Computed values

Task: estimate the rev-vdW-DF2 result for CHCHCC* → CHCCC* + H* on the Al-terminated Al3Ta(110) surface (remark: the surface itself rearranges).
Answer: C-H distance in the transition state (breaking bond) 1.36 Å, magnitude of the transition state's imaginary frequency (rigid slab) 617 cm-1 and zero-point correction to the forward barrier -0.14 eV

Task: estimate the rev-vdW-DF2 result for the reaction Ru(CH2CHCHCH2)(PhEt)* → Ru(cyclo[C(CHCH3)CHCHCHCHCH])(CH2CHCHCH2)* + H* on Ru(0001) precovered with 0.6 PhEt per nm² (1.59 nm² cell, PhEt: ethylbenzene).
Answer: C-H distance in the transition state (breaking bond) 1.42 Å, magnitude of the transition state's imaginary frequency (rigid slab) 750 cm-1, net Bader charge on the adsorbate in the transition state -0.49 e and zero-point correction to the forward barrier -0.12 eV

Task: estimate the rev-vdW-DF2 result for the reaction CH3CHCHCCH* → CH3CCHCCH* + H* on Mo(321).
Answer: C-H distance in the transition state (breaking bond) 1.56 Å, magnitude of the transition state's imaginary frequency (rigid slab) 1030 cm-1, net Bader charge on the adsorbate in the transition state -1.84 e and zero-point correction to the forward barrier -0.14 eV

Task: estimate the rev-vdW-DF2 result for the reaction CH3NCH2* → CH2NCH2* + H* on Ir(111).
Answer: C-H distance in the transition state (breaking bond) 1.50 Å, magnitude of the transition state's imaginary frequency (rigid slab) 709 cm-1, net Bader charge on the adsorbate in the transition state -0.16 e and zero-point correction to the forward barrier -0.16 eV

Q: What does rev-vdW-DF2 give for the Rh(111) surface reaction Cp + O → cyclo[CCHCHCHCH] + OH (all species adsorbed)?
A: The C-H distance in the transition state (breaking bond) is 1.57 Å, the H-O distance in the transition state (forming bond) is 1.13 Å, the magnitude of the transition state's imaginary frequency (rigid slab) is 783 cm-1, the net Bader charge on the adsorbate in the transition state is -0.79 e and the zero-point correction to the forward barrier is -0.17 eV.

Task: estimate the rev-vdW-DF2 result for CH3CH2OH(a) → CH3CHOH(a) + H(a) on the W(110) facet.
Answer: C-H distance in the transition state (breaking bond) 1.49 Å, magnitude of the transition state's imaginary frequency (rigid slab) 927 cm-1, net Bader charge on the adsorbate in the transition state -0.34 e and zero-point correction to the forward barrier -0.17 eV